Q: What does transition-state theory on optB88-vdW//r2SCAN+rVV10 give for (cyclopentadienyl)tris(dimethylamido)hafnium adsorbed on hydrogen-passivated Si0.5Ge0.5(100)-(2×1) surface with a single H on every dimer atom (1.22 nm² periodic slab model) (remark: not checked against measurements; one random arrangement of the alloy)?
A: The log10 of the first-order rate constant for molecular desorption in s⁻¹ at 150 °C is 9.9, the log10 of the first-order rate constant for molecular desorption in s⁻¹ at 250 °C is 11.6 and the log10 of the first-order rate constant for molecular desorption in s⁻¹ at 350 °C is 12.8.

Q: What does transition-state theory on r2SCAN+rVV10 give for bis(ethylcyclopentadienyl)ruthenium adsorbed on a full inhibitor layer of butylsilane (bound by SiH3(nBu) → SiC4H11* + ½ H2; 5.6 per nm²), less one molecule per cell, on bare TiN(100) (1.78 nm² cell) (remark: not checked against measurements; with estimated vibrations)?
A: The log10 of the first-order rate constant for molecular desorption in s⁻¹ at 150 °C is 12.1.

Task: estimate the transition-state theory on rev-vdW-DF2//r2SCAN+rVV10 result for MoCl5 adsorbed on a full inhibitor layer of (dimethylamino)trimethylsilane (bound by SiMe3(NMe2) + H* → SiC3H9* + C2H7N; 2.7 per nm²) on amorphous MoO3 with an OH density of 4.1 nm⁻², as a model of native Mo oxide (1.46 nm² periodic slab model) (remark: not checked against measurements; a surface atom is drawn up, over an unknown barrier; one patch of a glass that a learned potential made; with estimated vibrations).
Answer: log10 of the first-order rate constant for molecular desorption in s⁻¹ at 250 °C 13.0

Task: estimate the transition-state theory on r2SCAN+rVV10 result for H2 adsorbed on β-Si3N4(0001) with 6.0 OH and 6.0 NH per nm², carrying the product of O-H* + Ru(cymene)(chd) → O-Ru(cymene)(chd·H)* (1.50 nm² cell) (remark: not checked against measurements; the slab has a lower form).
Answer: log10 of the first-order rate constant for molecular desorption in s⁻¹ at 450 °C 13.2

Task: estimate the transition-state theory on r2SCAN+rVV10 result for HfCl4 adsorbed on a full inhibitor layer of acetone (bound by acetone → C3H5O* + ½ H2; 4.7 per nm²) on pristine W(110) (1.48 nm² periodic slab model) (remark: not checked against measurements; the adsorbed precursor has a lower state, perhaps behind a barrier; with estimated vibrations).
Answer: log10 of the first-order rate constant for molecular desorption in s⁻¹ at 150 °C 12.3

Task: estimate the transition-state theory on optB88-vdW//r2SCAN+rVV10 result for H2 adsorbed on amorphous SiO2 with 4.1 OH per square nanometre, following O-H* + WCl5 → O-WCl4* + HCl (1.45 nm² periodic slab model) (remark: not checked against measurements; one patch of a glass that a learned potential made; the precursor's own reaction is doubtful; the slab has a lower form).
Answer: log10 of the first-order rate constant for molecular desorption in s⁻¹ at 150 °C 12.5, log10 of the first-order rate constant for molecular desorption in s⁻¹ at 250 °C 12.5, log10 of the first-order rate constant for molecular desorption in s⁻¹ at 350 °C 12.5 and log10 of the first-order rate constant for molecular desorption in s⁻¹ at 450 °C 12.5

Task: estimate the transition-state theory on r2SCAN+rVV10 result for H2 adsorbed on Cu2O(100) with 5.6 bridging OH per nm² (a model of copper's native oxide), carrying the product of Mo(C6H6)2 → C12H11Mo* + H* (by C-H scission) (1.43 nm² periodic slab model) (remark: not checked against measurements; the precursor's own reaction is doubtful).
Answer: log10 of the first-order rate constant for molecular desorption in s⁻¹ at 350 °C 13.1 and log10 of the first-order rate constant for molecular desorption in s⁻¹ at 450 °C 13.1

Task: estimate the transition-state theory on optB88-vdW//r2SCAN+rVV10 result for tris(dimethylamino)silane adsorbed on a full inhibitor layer of aniline (bound by aniline → C6H6N* + ½ H2; 5.4 per nm²), less one molecule per cell, on pristine Cu(111) (1.48 nm² periodic slab model) (remark: not checked against measurements; with estimated vibrations).
Answer: log10 of the first-order rate constant for molecular desorption in s⁻¹ at 150 °C 10.9 and log10 of the first-order rate constant for molecular desorption in s⁻¹ at 250 °C 12.3